compound & symmetry & system & functional & result & observed \\
\hline
orthorhombic Na₂W₂O₇ & Cmce & - & DFT (r2SCAN) & bulk modulus B 52 GPa & - \\
trigonal Rb₂PbF₆ & P3̄m1 & - & r²SCAN0 & theoretical Eg^dir 7.15 eV; density 5.27 g/cm^3; energy relative to the most stable decomposition products -57 meV per atom & - \\
hexagonal ScS & P6₃/mmc & without spin polarization & DFT (r2SCAN) & density 3.60 g/cm^3; energy of cohesion 5.61 eV atom⁻¹; N(EF) 0.394 per eV per atom & ScS (NaCl type, Fm-3m): density = 3.66 g/cm³ (298 K) \\
PtHfO4 & P2/m & - & r²SCAN, at 300 K with vibrations & r2SCAN volume at 300 K including vibrational effects 11.72 Å^3/atom & - \\